Computed values

| Formula | Space group | Method | Remark | Electron band mass [mₑ] |
|---|---|---|---|---|
| monoclinic ordered Sn₀.₂Ge₀.₈Te | Cm | GLLB-SC | doubtful | 0.11 |
| monoclinic YInGa₃Al₃N₈ | Pm | DFT-PBE | - | 0.23 |